Simulation summary

formula & space group & functional & enthalpy of formation [eV/atom] \\
\hline
CsBSe3 & Cc, #9 & r2SCAN+rVV10 & -0.7 \\